- Ca2IrNiSn2 (space group Ibam): r2SCAN ρλ along the worst axis 33.3 ×10⁻¹⁶ Ω m², current spin polarization 8 %
- C7H4BrN3O2 (space group P2_1/c): r2SCAN+rVV10 energy above the hull (EAH) 450 meV per atom, atomization energy per atom 5.00 eV/atom, ρ_calc 2.05 g/cm^3